Computed values

(1 0 0)-oriented Ag4Cu surface (No. 129), 5.7 Å thick film
functional: HSE06 hybrid DFT
density of states within about 0.2 eV of the Fermi level: 0.255 states/eV per atom

(1 0 0)-oriented Ba2AuSe surface (No. 63), 11.3 Å thick film
functional: HSE06 hybrid DFT
remark: doubtful
density of states within about 0.2 eV of the Fermi level: 0.449 states/eV per atom

(1 1 0)-oriented Mg4Sc5Ni surface (No. 123), 9.0 Å thick film
functional: DFT (PBEsol)
work function: 3.46 eV

Ti3Cu4 (I4/mmm), W substituting for Ti (10-fold site), 1 in 15
functional: MACE-MPA-0 (machine-learned potential)
substitution energy: 1.67 eV